Simulation summary

Q: What does N12-SX give for BaSr5Zr6O18 in P-6m2 (remark: doubtful: it includes the strain energy of another functional's geometry)?
A: The energy of mixing from BaZrO3 and SrZrO3 in the P63/mmc structure is 0.739 meV/atom.

Task: estimate the r2SCAN+rVV10 result for hexagonal BaSrZr₂O₆ in P6̄m2, #187 (remark: doubtful: the cell and its end members may not have kept one structure).
Answer: energy of mixing from BaZrO3 and SrZrO3 in the P63/mmc structure 4.676 meV/atom